{"compound": "monoclinic Cu₂NbO₄F", "space_group": "No. 14", "method": "r²SCAN", "volume [Å³ per atom]": 12}
{"compound": "triclinic MnScTiO₅", "space_group": "No. 2", "method": "r2SCAN+U", "formation energy from the elements [eV atom⁻¹]": -3.1}